Calculated properties

According to HISS, V_O with 2 added Cl near the a-SiO2/a-InGaZnO4 interface (1.3 Å deep in a-InGaZnO4, measured from interface 1) (remark: one site in one model; a lower structure may be missing; includes a wider rearrangement of the stack; not checked against measurements) has a binding energy (positive if bound) relative to 2 free Cl atoms (charge +2 before and after) of 2.07 eV, a binding energy (positive if bound) relative to 2 free Cl atoms (Fermi level at the VBM of amorphous InGaZnO4) of 2.07 eV and a binding energy (positive if bound) relative to 2 free Cl atoms (Fermi level at mid-gap of amorphous InGaZnO4) of 2.07 eV.